DFT results

dissociation of adsorbed CH3C(CH2)N into adsorbed CH2C(CH2)N and H on Ni/Si-terminated NiSi(010) (b < a < c setting) by RPBE//rev-vdW-DF2 (remark: not checked against measurements) → ΔE of reaction with adsorbates at infinite separation 0.02 eV
(0001) surface of α-Al2O3, hydroxylated with 15.3 bridging OH per nm², reaction O-H* + AlMeCl2 → O-AlCl2* + CH4 (first ligand exchange), 1.37 nm² supercell by r2SCAN+rVV10 (remark: charges from the smooth valence density) → Bader partial charge q of the H reaction center in the transition state 0.48 e, Bader partial charge q of the Al reaction center in the transition state 2.46 e, Bader partial charge q of the C reaction center in the transition state -0.57 e